MnAgO2 (C2/m), -1% (100) biaxial strain by DFT (r2SCAN) (remark: not the ground state) => maximum local spin moment 3.459 μ_B, strain energy Es 1.578 meV/atom, mean in-plane stress (negative in compression) -1.997 GPa
NiCu2SiO4 (P2/m), uniaxial strain ε = -1.6% along [001] by HLE17 => maximum local spin moment 1.548 μ_B
V2MgCl6 (C2/m) by DFT (LDA) (remark: not the ground state) => maximum local spin moment 2.598 μ_B
RhRb4O4 (C2/m) by PBEsol+SOC => maximum local spin moment 1.525 μ_B, highest atom-resolved orbital moment mL in absolute value 0.086 μ_B